When the gas-phase oxygen transfer Ir(EtCp) + N2O → IrO(EtCp) + N2 is calculated with ωB97X-D3(BJ), the Hirshfeld atomic charge on iridium in reactant 1 is 0.04 e, the length of the nitrogen–oxygen bond that reacts in the second reactant is 1.18 Å, the Mayer bond index for the N-O bond that reacts in the second reactant is 1.74 and the N Hirshfeld charge (reaction site, second reactant) is 0.22 e.

When h-BN-like GaN with 25% In substitution on the cation sublattice, layers constrained to be planar (stress-free, Ga36In12N48 SQS supercell, one configuration) is calculated with LDA (remark: not checked against measurements), the lattice constant a is 3.378 Å and the lattice constant c is 4.763 Å.